Computed values

At the r²SCAN ΔSCF on r²SCAN+rVV10 geometries level, a Ta atom (in C6H19N3OTa; bonded to 3 N and O, and to 2 O of the surface) of the adsorbed product of the step O-Ta(NMe2)4* + H2O → O-Ta(NMe2)3(OH)* + HNMe2 (earlier: Ta(NMe2)5 binds at O-H and loses NMe2 as HNMe2) on a-Ta₂O₅ (4.7 OH/nm²) (θ = 0.79 nm⁻²) (remark: its lab check passed, but had no case like this; one small patch, and a learned potential made the glass; the surface is metastable, as it has a lower form; the product may have lower forms; less sure for a transition metal in a compound) shows a Ta 4f7/2 binding energy shift relative to the substrate peak of -1.26 eV, an initial-state contribution to the Ta 4f7/2 core-level shift relative to the substrate peak of -1.16 eV and a Ta 4f7/2 final-state shift vs. the substrate line of -0.10 eV.
According to r²SCAN ΔSCF on r²SCAN+rVV10 geometries, a Ta atom (in C12H29N3Ta; bonded to 3 N, and to O of the surface) of reacted Ta(NtBu)(NEt2)3 (split into C12H29N3Ta (on O and Zr) and C4H10N (on Zr)) on clean (1̄11)-oriented monoclinic ZrO₂ surface (θ = 0.56 nm⁻²) (remark: not checked against measurements; other products may be lower; less sure for a transition metal in a compound) has a core-level Ta 4f7/2 binding-energy shift (relative to Ta bonded to 4 N in gaseous Ta(NtBu)(NEt2)3) of 1.17 eV, an initial-state part of the Ta 4f7/2 shift (relative to Ta bonded to 4 N in gaseous Ta(NtBu)(NEt2)3) of 2.06 eV and a final-state (screening) part of the Ta 4f7/2 shift (relative to Ta bonded to 4 N in gaseous Ta(NtBu)(NEt2)3) of -0.89 eV.
According to PBEsol ΔSCF on r²SCAN+rVV10 geometries, a Ta atom (in C8H24N4Ta; bonded to 4 N, and to Cu of the surface) of the adsorbed product of the step Ta(NMe2)5 → Ta(NMe2)4* + NMe2* on Cu(111) (clean surface) (θ = 1.14 nm⁻²) (remark: not checked against measurements; the product may have lower forms; less sure for a transition metal in a compound) has a core-level Ta 4f7/2 binding-energy shift (relative to Ta bonded to 5 N in gaseous Ta(NMe2)5, after adding the adsorbate-free surface's work function) of 0.62 eV.
According to r²SCAN ΔSCF on r²SCAN+rVV10 geometries, a surface Ta atom (bonded to 5 N, and to N of the adsorbate; 0.6 Å below the adsorbate-free surface's top heavy atom; one of 2 alike) beside intact adsorbed SiH2(NHtBu)2 on clean, distorted cubic TaN(100) surface (θ = 0.65 nm⁻²) (remark: its lab check passed, but had no case like this; the thin slab distorts; the surface is metastable, as it has a lower form; the slab is probably too thin, so it may be 0.4 eV off) has a Ta 4f7/2 binding energy shift relative to the substrate peak of -0.24 eV, an initial-state contribution to the Ta 4f7/2 core-level shift relative to the substrate peak of -0.36 eV and a Ta 4f7/2 final-state shift vs. the substrate line of 0.12 eV.